DFT results

Formula & Space group & Theory & Refractive index at long wavelengths & Electronic permittivity & Refractive index at 589 nm & Birefringence at long wavelengths & Birefringence at 589 nm & Abbe number \\
\hline
tetragonal ReKF₈ & P4/nmm & r2SCAN shifted to the HSE06 gap & 1.69 & 2.86 & 1.72 & 0.047 & 0.048 & 28 \\
rhombohedral NpPa₂O₇ & R-3m & r2SCAN shifted to the HSE06 gap & 2.20 & 4.85 & 2.26 & 0.026 & 0.019 & 25 \\